Simulation summary

Formula & Symmetry & Theory & Result \\
\hline
NbSn2ScO6 & Imm2, orthorhombic & GGA-PBEsol & mass density 5.68 g cm⁻³ \\
defect pyrochlore TaCsTeO6 & Imma, orthorhombic & GGA-PBE & average volume per atom 15.8 Å³ per atom \\
Cr11WO18 & P3 & r²SCAN+U & net magnetic moment μ 0.00 μ_B/atom \\
Ge2O3Br2 & R-3, rhombohedral & r²SCAN+D4 & average volume per atom 23.4 Å³ per atom \\